With r²SCAN on HSE06 geometries, we obtain for Al on Zr's site next to Ta on Hf's site in HfZrO4 (space group Pc) (polar orthorhombic phase, Hf and Zr in alternate (001) planes, charge -1, spin 1/2, about C1 symmetry, nucleus: O with 2 Zr at 2.03 to 2.17 Å and 1 Hf at 2.11 Å, 3.58 Å from the atom with the most spin) an e²qQ/h for ¹⁷O of 1.37 MHz and an integrated spin magnetization in the atom's Voronoi volume of 0.011 electrons. Calculations on a complex of Y incorporated on the Hf sublattice and a H interstitial defect in monoclinic HfO2 (charge -1, spin 1/2, about C1 symmetry, nucleus: O with 4 Hf at 2.12 to 2.29 Å, 2.13 Å from the atom with the most spin) with r²SCAN on HSE06 geometries (remark: this charge is never the stable one) yield an e²qQ/h for ¹⁷O of -0.35 MHz and an integrated spin magnetization in the atom's Voronoi volume of 0.083 electrons.